Calculated properties

| Compound | Theory | Remark | r(Rh···C) of the scissile bond in the transition structure [angstrom] | Magnitude of the imaginary frequency at the transition state in the rigid-slab approximation [cm^-1] | Total net Bader charge of the adsorbed species in the TS geometry [e] | ZPE difference between transition state and initial state [eV] |
|---|---|---|---|---|---|---|
| the reaction Rh(CH2CHCHCH2)(Cp)* → Rh(CH2CHCHCH2)* + (Cp)* on Rh(100) | rev-vdW-DF2 | it probably has a faster way to split | 3.06 | 73 | -0.24 | 0.05 |